First-principles data

Q: What does HSE12s give for Cd substituting for Ga (5-fold site) in BaPtGa3 [C2/c] (1 in 18)?
A: The average DOS within approximately ±0.4 eV of the Fermi level is 0.397 states/eV per atom.

Task: estimate the LDA result for B2 CuPd [Pm-3m] (remark: doubtful: the average over energy may be far from the value at the Fermi level itself, and can even change the other way).
Answer: average DOS within approximately ±0.4 eV of the Fermi level 1.089 states/eV per atom

Q: What does BEEF-vdW give for neutral Al_{i} in Al3Ni2Ta [P4/mmm] (24-atom cell) (remark: doubtful: a label or description may not fit the structure that was computed)?
A: The average DOS within approximately ±0.4 eV of the Fermi level is 0.316 states/eV per atom.

Q: What does SCAN give for Se substituting for Br in HfTiBr6 [P-31m] (16.7% Se)?
A: The average DOS within approximately ±0.4 eV of the Fermi level is 0.078 states/eV per atom, the spin polarisation of the electronic states near the Fermi level is 40.22 %, the cell spin magnetic moment is 1 μB and the maximum local spin moment is 0.790 μB.

Task: estimate the HSE06 result for a neutral Ta-on-Zr antisite in Y3Zr3TaN8 [R-3m] (30-atom cell).
Answer: average DOS within approximately ±0.4 eV of the Fermi level 0.166 states/eV per atom

Task: estimate the PBEsol result for neutral Vac_{Ge} (next to 3 Si and 1 Sn) in CGe3Si2Sn2 [Cmm2] (32-atom cell).
Answer: average DOS within approximately ±0.4 eV of the Fermi level 0.225 states/eV per atom

Q: What does r2SCAN+SOC give for ordered Zr0.75Ti0.25Sb0.5As0.5 [P3m1]?
A: The average DOS within approximately ±0.4 eV of the Fermi level is 0.368 states/eV per atom.

Q: What does PBEsol give for As2Mo [P2_1]?
A: The average DOS within approximately ±0.4 eV of the Fermi level is 0.261 states/eV per atom.

Q: What does PBEsol give for Ti_{Mn} in olivine MnO4P (12.5% Ti) (remark: not the ground state)?
A: The average DOS within approximately ±0.4 eV of the Fermi level is 0.097 states/eV per atom, the spin polarisation of the electronic states near the Fermi level is 99.47 %, the cell spin magnetic moment is 29 μB and the maximum local spin moment is 3.526 μB.

Q: What does PBEsol give for Si_{Co} in CoO2Pt [R-3m] (1 in 7)?
A: The average DOS within approximately ±0.4 eV of the Fermi level is 0.413 states/eV per atom.

Task: estimate the r2SCAN+D3(BJ)-ATM result for RuSi11Ti6 [P1] (middle pair).
Answer: average DOS within approximately ±0.4 eV of the Fermi level 0.444 states/eV per atom and pair interaction energy (negative = attractive) -0.577 eV

Q: What does rVV10 give for neutral W_{Mo} in Mo2S8TiW [Imm2] (24-atom cell)?
A: The average DOS within approximately ±0.4 eV of the Fermi level is 0.307 states/eV per atom.